full-Heusler NbNi2Ga, (1 1 0) face, film thickness 8.4 Å; r2SCAN meta-GGA; surface energy 2.00 J/m2
Mn6Co5Ni (space group Immm, #71), (0 0 1) face, film thickness 18.0 Å; HISS (remark: doubtful: it includes the strain energy of another functional's geometry); surface energy 0.21 J/m2